DFT results

- HfZrO4 [Pc, No. 7], W substituting for Hf next to C substituting for O (WHf–CO), polar orthorhombic phase, Hf and Zr in alternate (001) planes, charge +1, spin 1/2, on the O site with 2 Hf and 1 Zr at a mean 2.11 Å, about C1 symmetry, nucleus: W with 1 C at 1.85 Å and 6 O at 1.99 to 2.28 Å, part of the defect, 1.85 Å from the atom with the most spin: HSE (remark: transition-metal guests' couplings missed their lab check; this charge is never the stable one; much of the isotropic part may be the PAW potential's error; the PAW potential made test molecules' isotropic parts too large; the orbital term is left out, and may be large; the isotropic part lacks core polarization; in a test radical the isotropic part was over 25% off the all-electron value) ¹⁸³W Fermi contact coupling a_iso -45.6 MHz
- monoclinic HfO2 [P21/c], Si on Hf's site next to W on Hf's site, charge 0, spin 1, about C1 symmetry, nucleus: W with 7 O at 2.03 to 2.36 Å, part of the defect and with the most spin: PBEsol on HSE06 geometries (remark: transition-metal guests' couplings missed their lab check; much of the isotropic part may be the PAW potential's error; the PAW potential made test molecules' isotropic parts too large; the orbital term is left out, and may be large; the isotropic part lacks core polarization) ¹⁸³W Fermi contact coupling a_iso -77.2 MHz